CaMgAsCl (R-3m) was studied in HSE06+D3, where its volume equals 25 Å³/atom.
PtNi2Cu3 (P-6m2) was studied in PBEsol (remark: without LO-TO splitting), where its highest zone-center phonon frequency equals 285 cm-1.
Ag3Cu (P4/mmm) was studied in MGGAC, where its density of states within about 0.2 eV of the Fermi level equals 0.259 states/eV per atom and its mean Fermi velocity equals 11.98 10⁵ m/s.
Within HISS+SOC, Zr3S4Se2 (P3m1) is found to have a calculated smallest direct gap of 2.116 eV.
Ga2SbSe4 (I4/m) was studied in MVS, where its density of states within about 0.4 eV of the Fermi level equals 0.382 states/eV per atom.
In5GaN6 (P2/m) was studied in HSE12, where its calculated band gap equals 1.4 eV.
AgInSb (Fmmm) was studied in LDA, where its density of states within about 0.2 eV of the Fermi level equals 0.426 states/eV per atom.
Sc2Se2O6ClF (Pm) was studied in PBEsol, where its mean electronic relative permittivity equals 3.465 and its long-wavelength refractive index (mean over directions) equals 1.861.